DFT results

Formula; Symmetry; Theory; Remark; Mixing enthalpy with respect to R3m Al2PAs and R3m Al2PSb [meV/atom]
Al4P2SbAs; Pm; PBE; doubtful: it includes the strain energy of another functional's geometry; 11.51